Within LAK on r2SCAN geometries, an O atom (bonded to 2 Ga and 1 Zn; 3.65 Å from the defect) at interstitial H (charge +1; as a hydroxyl; nearest metals Zn at 2.3 Å, Ga at 2.5 Å, Zn at 2.6 Å, Ga at 2.7 Å and Zn at 3.4 Å) in am-InGaZnO₄ (remark: such values missed their lab check; a learned potential made the glass) is found to have a ¹⁷O quadrupolar coupling constant C_Q of 4.53 MHz.